formula  case  method  V_TS per cation [Å^3]  (c/a)_TS  calculated energy band gap (at the transition state) [eV]
wurtzite GaN with Y on 33.3% of the cation sites  stress-free, one quasi-random Ga32Y16N48 cell, uniform polarization reversal through the layered hexagonal structure  r2SCAN+rVV10  26.01  1.358  1.54